N on Se's site in YSc2In3Se6 in C2/m (site 8j at 0.24 0.17 0.21, in the growth that favours it most) was studied in r²SCAN+rVV10 with HSE06 band edges, where its E_f(q = 0, EF = E_VBM) equals 1.01 eV and its E_f(q = -1, EF = E_VBM) equals 1.01 eV.

Within r²SCAN with HSE06 band edges, F on O's site in Zn2SnO4 in P4122 (site 8d at 0.01 0.26 0.76, in the growth that favours it most) is found to have an E_f(q = +1, EF = E_VBM) of -2.54 eV and an E_f(q = 0, EF = E_VBM) of 0.69 eV.

Within r²SCAN with HSE06 band edges, N on O's site in Mg5ZnO6 in C2/m (site 4i at 0.25 0 0.75, in the growth that favours it most) is found to have an E_f(q = +3, EF = E_VBM) of 2.63 eV, an E_f(q = +2, EF = E_VBM) of 2.75 eV, an E_f(q = 0, EF = E_VBM) of 3.40 eV and an E_f(q = -1, EF = E_VBM) of 5.54 eV.

Zirconium incorporated on the terbium sublattice in cubic Cu₃Tb₃Sb₄ in I4̄3d, No. 220 (growth conditions most conducive to defect formation) was studied in r²SCAN with HSE06 band edges (remark: further charges may be stable), where its E_f(q = +1, EF = E_VBM) equals 0.18 eV and its E_f(q = 0, EF = E_VBM) equals 0.75 eV.